DFT results

Task: estimate the r2SCAN on r2SCAN+rVV10 geometries result for a surface Cu atom (bonded to 9 Cu, and to O of the adsorbate; level with the adsorbate-free surface's top heavy atom) beside reacted POCl3 (split into Cl2OP (on Cu) and Cl (on Cu)) on bare Cu(111) (coverage 1.14 per nm²) (remark: other products may be lower).
Answer: Bader charge of Cu (ground state) 0.19 e and Bader charge of Cu (with the core hole, counting its charge) 0.69 e